DFT results

According to r²SCAN, Si (Fd-3m) with S on 1.56% of the Si sites (7.7×10²⁰ cm⁻³) (periodic array of neutral dopants, at the undoped r2SCAN lattice, site symmetry -43m) (remark: not checked against measurements) has an average S nearest-neighbor distance of 2.455 Å, a S off-center displacement of 0.00 Å and a ⟨dNN⟩ of the replaced atom in the pure host of 2.357 Å.